First-principles data

Compound & Space group & Method & Calculated band gap [eV] \\
\hline
Mg2ZnO3 & Cc & LMBJ & 4.40 \\